DFT results

Y4Sb3O (P4/nmm, tetragonal), (001) facet by r²SCAN → surface energy per unit area 0.62 J m-2
Cs2Cu3O4 (R-3m, rhombohedral), (0001) facet by r2SCAN+U+rVV10 → surface energy per unit area 0.21 J m-2
Fe3AlTe2 (P63/mmc), (0001) surface by r²SCAN → surface energy per unit area 0.06 J m-2
NaLi3MoO5 (P-1, triclinic), (21-1) facet by r2SCAN+U → surface energy per unit area 0.66 J m-2
LuZr3N4 (Pm-3m, cubic), (310) facet by LDA → surface energy per unit area 2.29 J m-2
Ba5Pt2Ga2O5 (P4/nmm, tetragonal), (112) facet by r²SCAN → surface energy per unit area 0.53 J m-2
CuAl2-type dimolybdenum boride, (321) facet by r²SCAN → surface energy per unit area 3.27 J m-2
Y3SiN4H (I4/mcm, tetragonal), (101) facet by r²SCAN → surface energy per unit area 1.45 J m-2
PtSiS (P213, cubic), (110) facet by r2SCAN+rVV10 → surface energy per unit area 1.79 J m-2
Sr2PtO4 (Pbam, orthorhombic), (111) facet by r²SCAN → surface energy per unit area 1.11 J m-2
Bi2MgTe4 (C2/m, monoclinic), (001) facet by r2SCAN+rVV10 → surface energy per unit area 0.25 J m-2
Al2S3 (C2/m), (20-1) surface by r²SCAN (remark: perhaps lowered by a distortion) → surface energy per unit area 0.25 J m-2